First-principles data

## Si/δ-Ni₂Si(100), Ni-terminated, axes b < a < c, 1.05 nm² cell
optB88-vdW//rev-vdW-DF2 results
remark: not checked against measurements
mean formation energy per adsorbate at 15.3 per nm², against SiH₄(g) and H₂(g): -0.35 eV

## F/RuSi(110) with mixed Ru/Si termination (CsCl-type), 0.97 nm² cell
r²SCAN+rVV10//rev-vdW-DF2 results
remark: not checked against measurements; the surface itself rearranges; at best metastable in rev-vdW-DF2; lies above a mixture of thinner and denser layers in rev-vdW-DF2; may be far too high, as forms that rebuild the surface were set aside
mean formation energy per adsorbate at 15.4 per nm², against F₂(g): -3.44 eV

## atomic Cl overlayer on the Hf-N co-terminated (100) face of HfN, 1.03 nm² cell
RPBE//rev-vdW-DF2 results
remark: not checked against measurements; the program warned about an electronic state
mean formation energy per adsorbate at 1.0 per nm², against Cl₂(g): -3.17 eV
mean formation energy per adsorbate at 1.9 per nm², against Cl₂(g): -3.11 eV
mean formation energy per adsorbate at 3.9 per nm², against Cl₂(g): -2.98 eV
mean formation energy per adsorbate at 4.9 per nm², against Cl₂(g): -2.94 eV
mean formation energy per adsorbate at 6.8 per nm², against Cl₂(g): -2.67 eV
mean formation energy per adsorbate at 7.8 per nm², against Cl₂(g): -2.63 eV

## CH₃CH(CH₂)CH₃ adlayer on the Al/Ir-terminated IrAl(110) surface, 1.02 nm² cell
RPBE//rev-vdW-DF2 results
remark: not checked against measurements; the surface itself rearranges; a forced packing, past saturation
mean formation energy per adsorbate at 6.8 per nm², against CH₄(g) and H₂(g): 5.55 eV

## Al(CH₃) on Ru(0001), 1.02 nm² cell
r²SCAN+rVV10//rev-vdW-DF2 results
remark: not checked against measurements
average formation energy per adsorbate at a coverage of 1.0 nm⁻², relative to bulk Al and gas-phase CH₄ and H₂: -1.07 eV
average formation energy per adsorbate at a coverage of 5.9 nm⁻², relative to bulk Al and gas-phase CH₄ and H₂: -1.34 eV
average formation energy per adsorbate at a coverage of 6.9 nm⁻², relative to bulk Al and gas-phase CH₄ and H₂: -1.35 eV
average formation energy per adsorbate at a coverage of 8.8 nm⁻², relative to bulk Al and gas-phase CH₄ and H₂: -1.21 eV
average formation energy per adsorbate at a coverage of 9.8 nm⁻², relative to bulk Al and gas-phase CH₄ and H₂: -1.08 eV
average formation energy per adsorbate at a coverage of 11.8 nm⁻², relative to bulk Al and gas-phase CH₄ and H₂: -0.65 eV

## adlayer of PtCp on Pt(111), 1.29 nm² cell
rev-vdW-DF2 results
remark: not checked against measurements
average formation energy per adsorbate at a coverage of 0.8 nm⁻², relative to bulk Pt and gas-phase CH₄ and H₂: 5.04 eV
average formation energy per adsorbate at a coverage of 3.1 nm⁻², relative to bulk Pt and gas-phase CH₄ and H₂: 5.03 eV
average formation energy per adsorbate at a coverage of 5.4 nm⁻², relative to bulk Pt and gas-phase CH₄ and H₂: 6.07 eV

## CN on Ir(211), 1.09 nm² cell
rev-vdW-DF2 results
E_f/adsorbate (mean) at 0.9 per nm², gas references CH₄, NH₃ and H₂: 1.57 eV
E_f/adsorbate (mean) at 2.7 per nm², gas references CH₄, NH₃ and H₂: 1.63 eV
E_f/adsorbate (mean) at 4.6 per nm², gas references CH₄, NH₃ and H₂: 1.93 eV
E_f/adsorbate (mean) at 5.5 per nm², gas references CH₄, NH₃ and H₂: 2.00 eV
E_f/adsorbate (mean) at 6.4 per nm², gas references CH₄, NH₃ and H₂: 2.10 eV
E_f/adsorbate (mean) at 8.2 per nm², gas references CH₄, NH₃ and H₂: 2.26 eV

## adlayer of Me-amd on Si-terminated CoSi2(111), 1.49 nm² cell, Me-amd: N,N'-dimethylacetamidinate
r²SCAN+rVV10//rev-vdW-DF2 results
remark: not checked against measurements; at best metastable in rev-vdW-DF2; a forced packing, past saturation
E_f/adsorbate (mean) at 4.7 per nm², gas references CH₄, NH₃ and H₂: 4.90 eV